When Rb2Li2SiO4 in P-1 is calculated with r²SCAN, the r2SCAN phonon thermal conductivity in the a direction at 300 K from Boltzmann transport theory is 1.47 W/m·K, the κL along b at 300 K (r2SCAN, phonon BTE) is 1.43 W/m·K, the lattice thermal conductivity along [001] at 300 K obtained by solving the BTE with r2SCAN force constants is 1.08 W/m·K, the mean free path above which phonons carry half of the heat at 300 K (Boltzmann transport, r²SCAN) is 12.0 nm, the r2SCAN-BTE orientationally averaged lattice thermal conductivity at 300 K in the isotopically pure limit is 1.33 W/m·K and the fractional four-phonon contribution to the inverse lifetime of heat-carrying phonons at 300 K from Boltzmann transport theory at the r2SCAN level is 16.0 %.